TiSi2O6 in the amorphous state, one CH4 molecule, at one cell's bottleneck, in a ring of 3 Ti, 4 Si and 7 O atoms, centred 2.17 Å from the nearest atom of the undisturbed glass, closest contact H to O 2.09 Å, at the transition state by r2SCAN+rVV10 (remark: a learned potential made the glass) => 7th highest harmonic eigenfrequency of the guest with the glass immobilised 1370 1/cm, 8th highest harmonic eigenfrequency of the guest with the glass immobilised 1350 1/cm, 9th highest harmonic eigenfrequency of the guest with the glass immobilised 1330 1/cm, 10th highest harmonic eigenfrequency of the guest with the glass immobilised 530 1/cm, 11th highest harmonic eigenfrequency of the guest with the glass immobilised 450 1/cm, 12th highest harmonic eigenfrequency of the guest with the glass immobilised 400 1/cm
m-hafnia, silicon–silicon defect pair (Si_Hf–Si_Hf), ground-state configuration in each charge state by HSE06 (remark: not checked against measurements) => defect relaxation volume in charge state -2 at EF = E_VBM 5.1 Å3, ΔV_rel (q = -2, EF = EC) 5.0 Å3, formation energy shift per percent of tensile biaxial (001) strain, q = -2, at EF = EV 1 meV/%, formation energy strain slope, uniaxial tension ∥ [100], q = -2, EF − E_VBM = 0 -109 meV/%
a free-standing (110) film of 6 cation layers cut from rutile (P42/mnm) SnO2, 2×1 cell, bare, doped with 2 N for O and 1 O vacancy per 43 Å² cell, dopants in the second cation layer by r2SCAN+rVV10 (remark: not checked against measurements) => mean number of cations bound to N 3, mean distance from N to its bonded neighbours 2.030 angstrom, average Bader charge of N -1.54 e, min. N–N pair distance 3.43 angstrom, d_min(N–V_O) 2.17 angstrom, average change in bond vectors far from the dopants 0.01 angstrom
intermediate formed when Ti(CH3)Br3 undergoes gas-phase ligand exchange with Al(CH3)3 to yield Ti(CH3)2Br2 and Al(CH3)2Br, singlet state, old and new bonds both present by ωB97X-D3(BJ) => aluminum–bromine distance for the bond that the reaction forms 2.38 angstrom, Mayer bond order of the Al–Br bond formed in the reaction 0.67
In6 cluster on Rh(111), minimum-energy configuration found, non-reacted with the surface by PBEsol (remark: the same calculation in r2SCAN+rVV10 missed its lab check; a larger cell may hold a lower, longer shape) => energy released per atom when isolated adatoms aggregate into the cluster (positive if exothermic) 0.10 eV, binding energy of one atom to the rest of the adsorbed cluster, relative to an isolated adatom (positive if bound) 0.15 eV, average binding energy per atom of the supported cluster, free-atom reference (positive = bound) 3.81 eV, E_4 + E_2 − EN (adsorbed clusters, N the total number of atoms) 0.22 eV, E_3 + E_3 − EN (adsorbed clusters, N the total number of atoms) 0.22 eV
gallium nitride, germanium–lithium defect pair (Ge_Ga–Li_Ga), q = -1 by r2SCAN => q_Bader(Ga) averaged over 2 atoms 4.2 Å from the defect center 1.61 e, q_Bader(Ga) averaged over 2 atoms 4.5 Å from the defect center 1.61 e
amorphous 1:4:1 indium-gallium-zinc oxide, O atom (bonded to 2 In, 1 Ga and 1 Zn; 3.14 Å from the defect) at an O vacancy holding two H (charge 0; as two H on metals; the missing O was bonded to 1 In, 1 Ga and 2 Zn; nearest metals Zn at 1.9 Å, Zn at 2.0 Å, In at 2.2 Å, Ga at 2.3 Å and Ga at 3.6 Å) by r2SCAN (remark: such values missed their lab check; a learned potential made the glass; includes a lasting rearrangement of the glass) => C_Q(¹⁷O) -2.49 MHz, quadrupolar asymmetry parameter ηQ 0.34
MoN (space group Pnma), Pd migration by the vacancy mechanism, on Mo's site, paired with a vacancy of Mo, axes b < c < a by RPBE on r2SCAN geometries (remark: not checked against measurements; the perfect host can distort, which makes this less sure; a structure wasn't relaxed in its final electronic state) => vacancy–solute binding energy, positive for attraction 0.30 eV
acid dissociation [GaF3(H2O)3] ⇌ [GaF3(OH)(H2O)2]⁻ + H⁺ in water by ωB97M-V/SMD//B3LYP-D4 with 12 explicit outer waters (remark: this method missed its lab check; the method's mean absolute error on like measurements is 1.6 log units) => ionisation constant pKa at 25 °C 7.2, standard reaction free energy ΔG° at 25 °C 41.1 kJ/mol
inverse spinel zinc orthostannate (space group P4122, no. 91), boron-for-tin substitution by HSE06 (remark: a charge may not be stable; not checked against measurements) => zero-phonon line (ZPL) for electron capture at q = 0 2.07 eV, E_rel (e⁻ capture at q = 0) 1.22 eV, average vibrational quantum for electron capture by a centre of charge 0 48 meV, HR factor S, lower limit (e⁻ capture, charge state 0) 25.4, classical activation energy for non-radiative electron capture by a centre of charge 0 0.15 eV, free-to-bound emission peak (radiative electron capture, initial q = 0) 0.85 eV
clean Ag(111), ordered monolayer of the alkyne C10H18 (R-C≡CH → RCC* + ½ H2, R = octyl), packing density 3.97 molecules/nm², 2 per supercell by rev-vdW-DF2 (remark: this kind of calculation missed its lab check) => film thickness from the topmost atom of the uncoated substrate to the topmost atom of the monolayer, ignoring hydrogen 9.3 angstrom
Al2SbAs (space group P-4m2, no. 115), silicon-for-antimony substitution, alloy with an ordered atomic arrangement by DD-RSH-CAM => Si–Al nearest-neighbour bond length for charge 0 2.44 angstrom, magnitude of the Si displacement from its lattice site for defect charge 0 0.07 angstrom
oxygen vacancy near the Si4O5N2/Si(001) interface, 1.3 Å into the Si from interface 2, total charge 0, reaction: Si-Si + H2 → Si-H + H-Si by HISS (remark: one path at one site in one model; not checked against measurements) => energy change from the isolated neutral site and gaseous H2 to the initial state 0.52 eV, transition-state energy relative to the isolated neutral site and gas-phase H2 1.67 eV, relative energy of the final state (zero: separated neutral site and H2 gas molecule) -0.05 eV
rhodium aluminide (space group Pm-3m, no. 221), molybdenum diffusing by the vacancy mechanism, Al-site species + V_Al pair, chemical-potential range cut off by elemental precipitation or spontaneous vacancies, stability against other compounds not imposed by RPBE on r2SCAN geometries (remark: the same calculation in r2SCAN missed its lab check; diffusion in real samples may be far faster) => diffusion activation energy at the equilibrium vacancy concentration under Rh-rich conditions 2.75 eV, diffusion activation energy at the equilibrium vacancy concentration under Al-rich conditions 4.33 eV
V_O+H near the SiO2/4H-SiC polar-face interfaces, d = 5.0 Å into a-SiO2 from interface 1, 4H-SiC(0001) Si face / a-SiO2 by HISS (remark: one site in one model; a metastable level in HSE06; the passivant doesn't stay bonded at the defect; its depth differs with its charge; the same calculation in HSE06 missed its lab check) => Fermi level above the 4H-SiC VBM at which charge states +3 and +2 have equal formation energy 0.61 eV
short-circuited Ir(111)/Hf0.5Zr0.5O2(111)/Ir(111) capacitor with the film in the ferroelectric Pca2_1 phase, 6 cation planes thick, ordered alloy, fcc Ir strained to fit the film, abrupt single-domain model, polarization counted from cubic fluorite, with 1/2 O added and 1/2 H added for each outermost cation at its top interface, polarized away from the top interface, planes counted from the interface that the polarization points away from by r2SCAN+rVV10 (remark: not checked against measurements) => average cation Bader charge in cation layer 1 2.65 e, average cation Bader charge in cation layer 2 2.67 e, average cation Bader charge in cation layer 3 2.67 e, average cation Bader charge in cation layer 4 2.67 e, average cation Bader charge in cation layer 5 2.67 e, average cation Bader charge in cation layer 6 2.56 e
zinc oxide, palladium-for-zinc substitution, charge -1, spin 1/2, about Cs symmetry, nucleus: Pd with 3 O at 2.10 to 2.31 Å, part of the defect and with the most spin by HSE06 (remark: transition-metal guests' couplings missed their lab check; the orbital term is left out, and may be large) => smallest-magnitude principal value of the ¹⁰⁵Pd hyperfine tensor -36.4 MHz, middle principal ¹⁰⁵Pd hyperfine interaction constant by absolute value 46.3 MHz, palladium-105 principal hyperfine constant largest in magnitude -98.2 MHz, A_iso,cp(¹⁰⁵Pd) 22.3 MHz
Ti2Ni-type Mg2Pd, crystal structure from r2SCAN by HSE06 => average carrier speed at the Fermi level 7.28 ×10⁵ m/s
atomic H adsorbed on Si-terminated C54-TiSi2(111) precovered with 13.9 H per nm², 1.36 nm² cell by rev-vdW-DF2 (remark: the surface itself rearranges; may include a further rebuilding of the surface) => shortest adsorbate-to-substrate H–Si bond distance 1.61 angstrom, shortest adsorbate-to-substrate H–Ti bond distance 1.97 angstrom
bare Ir(111), band of the C-C stretch of CH bonded to two C and Co (mixed with the bend of CH bonded to two C and Co; the higher in wavenumber of 2 such; 2 modes per cell) at the reacting site after the step CoCp(CO)2 → Co(C5H5)(CO)* + CO*, 1.0 nm² cell by r2SCAN+rVV10 (remark: the product may have lower forms) => avg. bond length (stretching bonds) 1.425 angstrom, interatomic force constant along the bond axis, from the Cartesian Hessian 27.9 eV/Å², relative contribution of the named vibration to the band 78 %
sphalerite-structure GaN:(Mg,Ge) with 4.17 at.% Mg and 4.17 at.% Ge relative to all cations, zero pressure, one Ga44Mg2Ge2N48 SQS by r2SCAN (remark: not checked against measurements) => E − Ewz 22.4 meV per formula unit
4H-SiC (space group P63mc), F on C's site next to vanadium (V, which isn't a vacancy) on Si's site, 4H polytype, charge -1, spin 3/2, on the hexagonal site of Si and the quasi-cubic site of C, about Cs symmetry, nucleus: C with 3 Si at 1.84 to 1.85 Å and 1 V at 2.13 Å, 2.13 Å from the atom with the most spin, mean of 2 alike by r2SCAN on HSE06 geometries => net spin within the atom's Voronoi cell 0.010 electrons
Q³ α-cristobalite SiO2(101) surface (4.9 SiOH nm⁻²), band of the Si-O stretch of OH bonded to Si (the lower in wavenumber of 2 such; 3 modes per cell) at the reacting site after the step Ge-O-H* + HfCl4 → Ge-O-HfCl3* + HCl (earlier: GeCl4 binds at O-H and loses Cl as HCl, then H2O replaces the grafted group's Cl with OH, releasing HCl (three times)), 1.6 nm² surface cell by rev-vdW-DF2 (remark: not checked against measurements; the product may have lower forms) => integrated IR absorption intensity per cell, polarised along the surface normal 170 km/mol
trigonal Te (space group P3121), interstitial N by DD-RSH-CAM (remark: an unsure finite-size correction; a lower state may be missing; unreliable, as a larger cell changes the relaxation energy greatly; this method missed its lab check on levels) => E_rel (e⁻ capture at q = 0) 0.48 eV